Task: estimate the DFT-r2SCAN result for BiPd$_3$O$_6$ in #65.
Answer: volume-specific absorption cross-section σ$_{abs}$/V of a small sphere in H₂O (400–700 nm) 14 μm²/μm³ and volume-specific absorption cross-section σ$_{abs}$/V of a small sphere in H₂O (700–1350 nm) 7.3 μm²/μm³

Q: What does r2SCAN+rVV10 give for AgSe in Cmcm?
A: The volume-specific absorption cross-section σ$_{abs}$/V of a small sphere in H₂O (400–700 nm) is 14 μm²/μm³ and the volume-specific absorption cross-section σ$_{abs}$/V of a small sphere in H₂O (700–1350 nm) is 18 μm²/μm³.

Q: What does DFT-r2SCAN give for SrPd$_4$CuSb$_2$ in #166?
A: The volume-specific absorption cross-section σ$_{abs}$/V of a small sphere in H₂O (400–700 nm) is 26 μm²/μm³ and the volume-specific absorption cross-section σ$_{abs}$/V of a small sphere in H₂O (700–1350 nm) is 6.1 μm²/μm³.

Q: What does DFT-r2SCAN give for Ca3Ga2 in Immm?
A: The volume-specific absorption cross-section σ$_{abs}$/V of a small sphere in H₂O (400–700 nm) is 29 μm²/μm³ and the volume-specific absorption cross-section σ$_{abs}$/V of a small sphere in H₂O (700–1350 nm) is 6.2 μm²/μm³.